r2SCAN+rVV10 run on CuAu-ordered InGaP2 (P-4m2) finished: bulk modulus = 79 GPa
r2SCAN run on Ta3SiC2 (P6_3/mmc, #194) finished: density = 12.88 g/cm³, energy above competing phases = 76 meV/atom, cohesive energy = 7.84 eV/atom, states at Fermi level = 0.48 per eV per atom